Calculated properties

compound; space group; case; method; result
scandium ruthenium silicide (ScRu2Si2); I4/mmm, no. 139; -; r²SCAN; formation energy -0.85 eV per atom
BaCaB4C4; P4/nbm, no. 125; -; r²SCAN; formation energy -0.37 eV per atom
Mn-Co compound MnCo8; I4/mmm, no. 139; -; r²SCAN; net magnetic moment 2.00 μB per atom
MoAl4C3; R-3m; -; r²SCAN; net magnetic moment 0.00 μB per atom
Li2Fe3N3; Cm; -; r²SCAN; "density 4.66 g/cm³; cohesive energy 4.19 eV/atom; states at Fermi level 0.078 per eV per atom"
Ru-Ir compound RuIr3; P6_3/mmc, no. 194; -; r²SCAN; net magnetic moment 0.00 μB per atom
Bi2Si2O5; C2, no. 5; no spin; r2SCAN+U+rVV10; formation energy -2.13 eV per atom
scandium germanide (Sc3Ge); Pnma, no. 62; -; r²SCAN; net magnetic moment 0.00 μB per atom